Computed values

crystal; space group; system; method; result; experimental value
Hf2TaNbGe2; #71; +3% shear strain between [001] and [010]; BEEF-vdW; theoretical band gap 0.00 eV; -
zinc-blende CdSe; F-43m; -3% biaxial strain in the (111) plane; mTASK; theoretical band gap 2.09 eV; unstrained CdSe (zincblende, F-43m): band gap 1.7 eV (300 K)
PbBi2ZrO6; #146; -; MACE-MPA-0 (machine-learned potential); lowest optical phonon at the zone centre (negative if imaginary) 63.01 cm⁻¹; -
BaSrTe2O6; #148; -; HSE06 hybrid DFT; mean electron effective mass 2.72 electron masses; -